Calculated properties

* NbO₈TiW₂ (space group Pmm2, #25), substitutional scandium on the tungsten site (site 2 of 2), 1 out of 4: r²SCAN near-Fermi-level density of states (DOS, window half-width ≈ 0.4 eV) 0.351 states/eV per atom
* InLa₂Si₂ (space group P4/mbm, #127), substitutional bismuth on the silicon site, 1 out of 12: r2SCAN+SOC near-Fermi-level density of states (DOS, window half-width ≈ 0.4 eV) 0.442 states/eV per atom
* As₂Ta₉Te₁₆ (space group P1, #1), near pair: r2SCAN+D3(BJ) near-Fermi-level density of states (DOS, window half-width ≈ 0.4 eV) 0.390 states/eV per atom
* CoFe₆NiPd₈ (space group Cmmm, #65): BEEF-vdW near-Fermi-level density of states (DOS, window half-width ≈ 0.4 eV) 0.817 states/eV per atom, spin polarisation in the vicinity of the Fermi level -64.51 %, largest atomic spin magnetic moment 3.065 Bohr magnetons